Task: estimate the LAK result for VWO5 (Amm2) (remark: doubtful: it includes the strain energy of another functional's geometry).
Answer: formation energy -2.44 eV/atom

Task: estimate the SCAN result for NaNbO₂ (R-3m).
Answer: density of states within about 0.2 eV of the Fermi level 0.339 states/eV per atom

Task: estimate the DFT-LDA result for Ti5CN4 (Immm).
Answer: density of states within about 0.2 eV of the Fermi level 0.379 states/eV per atom

Q: What does DFT (PBEsol) give for ordered Ge₀.₆Si₀.₄ (R3m) ((100) plane strained biaxially by +1.5%)?
A: The computed smallest direct gap is 0.386 eV.